Computed values

tetragonal Sc2Ru5InSi2 (P4/mbm); r²SCAN; electrons per atom (filled shells, In 5p) 2.2; band centre from the Fermi level (filled shells, In 5p) -2.91 eV; electrons per atom (filled shells, Si 3p) 2.6; band centre from the Fermi level (filled shells, Si 3p) -4.13 eV
tetragonal NbCuIn2 (P4/mmm); r²SCAN; electrons per atom (filled shells, Nb 4d) 4.7; band centre from the Fermi level (filled shells, Nb 4d) -2.16 eV; electrons per atom (filled shells, Cu 3d) 9.7; band centre from the Fermi level (filled shells, Cu 3d) -3.14 eV; electrons per atom (filled shells, In 5s) 1.0; band centre from the Fermi level (filled shells, In 5s) -6.66 eV
monoclinic ordered Hf0.5Ti0.5RhSb (Pm); r²SCAN; electrons per atom (filled shells, Hf 5d) 2.9; band centre from the valence band top (filled shells, Hf 5d) -2.47 eV; electrons per atom (filled shells, Ti 3d) 2.8; band centre from the valence band top (filled shells, Ti 3d) -1.70 eV; electrons per atom (filled shells, Rh 4d) 8.4; band centre from the valence band top (filled shells, Rh 4d) -2.96 eV
tetragonal ScIr5Al4 (P4/mmm); r²SCAN; electrons per atom (filled shells, Sc 3d) 1.8; band centre from the Fermi level (filled shells, Sc 3d) -2.38 eV; electrons per atom (filled shells, Ir 5d) 8.2; band centre from the Fermi level (filled shells, Ir 5d) -3.34 eV; electrons per atom (filled shells, Al 3p) 2.2; band centre from the Fermi level (filled shells, Al 3p) -5.01 eV
triclinic SrZnOsO5 (P-1); r²SCAN; electrons per atom (filled shells, Zn 3d) 9.9; band centre from the Fermi level (filled shells, Zn 3d) -5.84 eV; electrons per atom (filled shells, Os 5d) 5.0; band centre from the Fermi level (filled shells, Os 5d) -5.43 eV; electrons per atom (filled shells, O 2p) 5.0; band centre from the Fermi level (filled shells, O 2p) -3.94 eV
orthorhombic Gd7LuO12 (I2_12_12_1); r²SCAN; electrons per atom (filled shells, Gd 5d) 1.2; band centre from the valence band top (filled shells, Gd 5d) -2.15 eV; electrons per atom (filled shells, Gd 4f) 7.1; band centre from the valence band top (filled shells, Gd 4f) -1.96 eV; electrons per atom (filled shells, Lu 5d) 1.2; band centre from the valence band top (filled shells, Lu 5d) -2.12 eV
Y4RhTe2Se (P2/m); r2SCAN+rVV10; electrons per atom (filled shells, Y 4d) 2.0; band centre from the Fermi level (filled shells, Y 4d) -2.87 eV; electrons per atom (filled shells, Rh 4d) 8.4; band centre from the Fermi level (filled shells, Rh 4d) -2.55 eV; electrons per atom (filled shells, Te 5s) 1.7; band centre from the Fermi level (filled shells, Te 5s) -12.22 eV
tetragonal Ca4SnAs (P4/mmm); r²SCAN; electrons per atom (filled shells, As 4p) 5.0; band centre from the Fermi level (filled shells, As 4p) -3.17 eV
orthorhombic Y6GeS4 (Cmcm); r²SCAN; electrons per atom (filled shells, Y 4d) 2.1; electrons per atom (filled shells, Ge 4s) 1.4; band centre from the Fermi level (filled shells, Ge 4s) -8.50 eV; electrons per atom (filled shells, Ge 4p) 3.3; band centre from the Fermi level (filled shells, Ge 4p) -2.28 eV; electrons per atom (filled shells, S 3p) 4.6
hexagonal AgAu3 (P6_3/mmc); r²SCAN; electrons per atom (filled shells, Ag 4d) 9.9; band centre from the Fermi level (filled shells, Ag 4d) -4.53 eV; electrons per atom (filled shells, Au 5d) 9.8; band centre from the Fermi level (filled shells, Au 5d) -4.28 eV
orthorhombic Ba2GdInS5 (Cmc2_1); r2SCAN+rVV10; electrons per atom (filled shells, Ba 5p) 6.0; band centre from the valence band top (filled shells, Ba 5p) -11.61 eV; electrons per atom (filled shells, Gd 5d) 1.8; electrons per atom (filled shells, Gd 4f) 7.1; band centre from the valence band top (filled shells, Gd 4f) -3.82 eV; electrons per atom (filled shells, In 5s) 0.9
tetragonal CaNiCuGe2 (I-4m2); r²SCAN; electrons per atom (filled shells, Ge 4p) 3.4; band centre from the Fermi level (filled shells, Ge 4p) -3.21 eV
orthorhombic RbScCl4 (Pbcn); r2SCAN+rVV10; electrons per atom (filled shells, Rb 4p) 6.0; band centre from the valence band top (filled shells, Rb 4p) -8.15 eV; electrons per atom (filled shells, Sc 3d) 1.5; electrons per atom (filled shells, Cl 3p) 5.5; band centre from the valence band top (filled shells, Cl 3p) -1.15 eV
trigonal AcCoIrO6 (P312); r2SCAN+U; electrons per atom (filled shells, Ir 5d) 6.1; band centre from the valence band top (filled shells, Ir 5d) -4.91 eV; electrons per atom (filled shells, O 2p) 4.8; band centre from the valence band top (filled shells, O 2p) -3.35 eV
rhombohedral dysprosium sesquioxide (R-3c); r²SCAN; electrons per atom (filled shells, Dy 5d) 1.2; band centre from the valence band top (filled shells, Dy 5d) -1.95 eV; electrons per atom (filled shells, O 2p) 4.9; band centre from the valence band top (filled shells, O 2p) -1.31 eV
VMnFe (P3m1); r²SCAN; electrons per atom (filled shells, V 3d) 3.9; band centre from the Fermi level (filled shells, V 3d) -2.19 eV; electrons per atom (filled shells, Mn 3d) 5.9; band centre from the Fermi level (filled shells, Mn 3d) -2.25 eV; electrons per atom (filled shells, Fe 3d) 6.8; band centre from the Fermi level (filled shells, Fe 3d) -2.48 eV
tetragonal Zr12AgAl3 (P4/mmm); r²SCAN; electrons per atom (filled shells, Zr 4d) 3.1; band centre from the Fermi level (filled shells, Zr 4d) -1.46 eV; electrons per atom (filled shells, Ag 4d) 9.7; band centre from the Fermi level (filled shells, Ag 4d) -4.96 eV; electrons per atom (filled shells, Al 3p) 2.4; band centre from the Fermi level (filled shells, Al 3p) -2.22 eV
cubic Sc7Sb (Fm-3m); r²SCAN; electrons per atom (filled shells, Sc 3d) 1.9; band centre from the Fermi level (filled shells, Sc 3d) -0.96 eV; electrons per atom (filled shells, Sb 5s) 1.6; band centre from the Fermi level (filled shells, Sb 5s) -10.01 eV; electrons per atom (filled shells, Sb 5p) 4.0; band centre from the Fermi level (filled shells, Sb 5p) -3.43 eV
hexagonal lutetium scandium oxide (P6_3cm); r²SCAN; electrons per atom (filled shells, Lu 5d) 1.2; band centre from the valence band top (filled shells, Lu 5d) -2.56 eV; electrons per atom (filled shells, Lu 4f) 14; band centre from the valence band top (filled shells, Lu 4f) -1.61 eV; electrons per atom (filled shells, Sc 3d) 1.2; band centre from the valence band top (filled shells, Sc 3d) -2.98 eV
monoclinic BiMnO(PO4) (P2_1/c); r2SCAN+U; electrons per atom (filled shells, Bi 6s) 1.8; band centre from the valence band top (filled shells, Bi 6s) -9.02 eV; electrons per atom (filled shells, Bi 6p) 1.3; band centre from the valence band top (filled shells, Bi 6p) -4.52 eV; electrons per atom (filled shells, Mn 3d) 5.2; band centre from the valence band top (filled shells, Mn 3d) -2.12 eV
Zr11Fe4Zn9 (Cmmm); r²SCAN; electrons per atom (filled shells, Zr 4d) 3.4; band centre from the Fermi level (filled shells, Zr 4d) -1.83 eV; electrons per atom (filled shells, Fe 3d) 6.9; band centre from the Fermi level (filled shells, Fe 3d) -1.98 eV; electrons per atom (filled shells, Zn 3d) 9.9; band centre from the Fermi level (filled shells, Zn 3d) -7.13 eV
tetragonal neodymium hydride oxide (P4/nmm); r²SCAN; electrons per atom (filled shells, Nd 5d) 1.4; band centre from the valence band top (filled shells, Nd 5d) -2.72 eV; electrons per atom (filled shells, O 2p) 4.9; band centre from the valence band top (filled shells, O 2p) -2.43 eV; electrons per atom (filled shells, H 1s) 1.3; band centre from the valence band top (filled shells, H 1s) -2.10 eV
triclinic C6H9N7O3 (P-1); r2SCAN+rVV10; electrons per atom (filled shells, N 2p) 3.3; band centre from the valence band top (filled shells, N 2p) -4.59 eV
Fr2AmTe3O12 (R-3m); r²SCAN; electrons per atom (filled shells, Am 6d) 1.4; band centre from the valence band top (filled shells, Am 6d) -3.96 eV; electrons per atom (filled shells, Am 5f) 5.9; band centre from the valence band top (filled shells, Am 5f) -1.04 eV; electrons per atom (filled shells, Te 5s) 0.7; band centre from the valence band top (filled shells, Te 5s) -10.45 eV